ZrVWC2 in R3m | r2SCAN | atomic volume 12.2 A^3/atom